According to ωB97X-D3(BJ), the transition state of the gas-phase reaction Ru(C2H5)Cp(CO)2 + Si(OH)(NH2)3 → Ru(OSi(NH2)3)Cp(CO)2 + C2H6 (singlet path; second reactant: a molecular model of a silanol on nitride; surface modeled: silicon nitride) (remark: another of the model's groups binds in the highest saddle, which may lie too low) has a breaking-bond H-O MBO of 0.37 and a Mayer bond order (MBO) of the Ru–O bond being formed of 0.31.